DFT results

Task: estimate the GGA-PBEsol result for Sn_5 cluster on the clean distorted cubic TaN(100) surface (most stable flat-lying geometry) (remark: a soft, vacancy-free slab, unlike the real crystal).
Answer: minimum intra-cluster Sn-Sn bond length 2.84 Å, minimum distance to surface N atoms 2.30 Å, net Bader charge of the cluster -0.46 e, μ$_{spin}$(cluster), Hirshfeld 0.0 μ_B and adhesion energy relative to the free cluster frozen in its supported geometry (positive = bound) 7.66 eV

Task: estimate the HSE result for an O vacancy with added 2 F near the interface of amorphous SiO2 on amorphous InGaZnO4 (model 2) (1.7 Å into the amorphous SiO2 from interface 1) (remark: one site in one model; includes a wider rearrangement of the stack; not checked against measurements).
Answer: passivation reaction energy referenced to F$_{2}$ molecules, with the Fermi level at mid-gap of amorphous InGaZnO$_{4}$ (negative = exothermic) -8.15 eV and ΔE for passivation by 2 HF with H$_{2}$ released, negative if exothermic, E$_{F}$ at mid-gap of a-InGaZnO$_{4}$ -2.34 eV

Task: estimate the r2SCAN+rVV10 result for one N2 molecule in methyl-terminated OSG (SiCOH) with Me/Si ≈ 0.67 (Si$_{27}$C$_{18}$O$_{45}$H$_{54}$ cell) (single-cell bottleneck, center-to-nearest-atom distance 1.8 Å in the pristine glass, closest approach 2.45 Å between N and H) (remark: the glass is a bond-switching model; the gas only turns or shifts at the saddle; the top is approximate, as no saddle converged).
Answer: jump length across the barrier 0.1 Å, largest net atomic displacement in the glass network on barrier crossing 0.6 Å, hopping barrier for that one jump from its shallower minimum, using coarser settings 0.20 eV and barrier height of that single hop above the lower of its two minima, at coarser numerical settings 0.20 eV

Q: What does RPBE ΔSCF on r2SCAN+rVV10 geometries give for a Ti atom (in ClTi; bonded to Cl, and to 4 Mo of the surface) of the adsorbed product of the step TiCl2* → TiCl* + Cl* (earlier: TiCl4 dissociates at its bond to Cl, then the fragment gives Cl to the face) on adsorbate-free Mo(110) (adsorption density 0.89 nm⁻²) (remark: not checked against measurements; the product may have lower forms; less sure for a transition metal in a compound)?
A: The Ti 2p3/2 chemical shift from titanium bonded to 4 Cl in the free TiCl$_{4}$ molecule, vacuum-referenced by adding the adsorbate-free surface's work function is -6.29 eV.

Q: What does ωB97M-V//r2SCAN+rVV10 give for octafluorocyclobutane adsorbed on a free monolayer of h-BN (molecular adsorption, coverage 0.74 nm⁻²) (remark: not checked against measurements)?
A: The ΔE$_{ads}$ (negative means binding) is -0.35 eV.

Q: What does HSE06 on r2SCAN geometries give for an O atom (bonded to 1 In and 3 Zn; 3.71 Å from the defect) at an O vacancy (charge +2; the missing O was bonded to 1 In, 1 Ga and 2 Zn; nearest metals Zn at 1.8 Å, In at 2.3 Å, Zn at 2.5 Å, Zn at 3.0 Å and Ga at 3.1 Å) in amorphous In-Ga-Zn-O (In:Ga:Zn = 1:1:2) (remark: such values missed their lab check; a learned potential made the glass; includes a lasting rearrangement of the glass)?
A: The ¹⁷O C_Q is -2.74 MHz.

Task: estimate the rev-vdW-DF2 result for the reaction NH* + O* → OH* + N* on Si-terminated C49-TiSi2(021) (axes a < c < b) (remark: this method missed its lab check; the barrier may be too low, as DFT didn't follow the whole path).
Answer: E$_{act}$ vs. separately adsorbed reactants 1.13 eV

Task: estimate the binary-encounter-Bethe (BEB) theory on Hartree-Fock orbitals with an ωB97M-V threshold result for gaseous Mn(CO)3 (name: tricarbonylmanganese) (remark: not checked against measurements; Hartree-Fock's electronic state may differ from DFT's).
Answer: maximum total electron ionization cross section σ$_{max}$ 10.9 Å² and electron ionization (EI) cross-section peak energy 96 eV

Task: estimate the HSE06+rVV10 on r2SCAN+rVV10 geometries result for Pt single atom on suspended monolayer h-BN containing a four-atom vacancy cluster (B + 3 nearest neighbours) (remark: the same calculation in r2SCAN+rVV10 missed its lab check).
Answer: binding energy at the global-minimum site with respect to the free atom, positive if bound 6.05 eV and energy relative to an adatom on the pristine sheet at its deepest site -4.49 eV

Q: What does PBE0-D3(BJ)//ωB97X-D3(BJ) give for the dissociation of gaseous Ga(OSiH$_{3}$) into Ga and SiH$_{3}$O (remark: not checked against measurements)?
A: The bond dissociation energy at 0 K is 4.86 eV.

Task: estimate the rev-vdW-DF2//r2SCAN+rVV10 result for the reaction N-H* + B2H6 → N-B2H5* + H2 on amorphous Si3N4 with 4.3 NH2 and 4.3 NH per nm² (1.16 nm² cell) (remark: r2SCAN+rVV10 missed its lab check on barriers; a higher saddle may lie on the way; its edge-sharing tetrahedra may be unusually reactive; one patch of a glass that a learned potential made; other bonds change too; the saddle may be that of another motion; the slab has a lower form).
Answer: activation energy from the adsorbed state 1.88 eV and E$_{TS}$ relative to the separated reactants 1.51 eV

Q: What does HSE06 ΔSCF on r2SCAN geometries give for interstitial Si in 4H-silicon carbide [P6$_{3}$mc, #186] (4H polytype, charge 0, on the Si site with 4 C at 1.89 to 1.90 Å, atom: C with 5 Si at 1.89 to 2.03 Å, 1.9 Å from the defect) (remark: such values missed their lab check)?
A: The carbon 1s core-electron binding energy minus its value at the same site in the defect-free lattice is 0.87 eV and the C 1s core-level binding energy shift relative to the average over C sites in the perfect crystal is 0.90 eV.